crystal & space group & system & method & result \\
\hline
Cu$_2$MgZrO$_4$ & No. 10 & - & r2SCAN & electronic permittivity by r2SCAN 5.34 \\
pyrite CuS$_2$ & - & spin-orbit: if heavy & linear response in r²SCAN & electron-phonon coupling λ in r2SCAN, with any correction for spin-orbit coupling 0.51 \\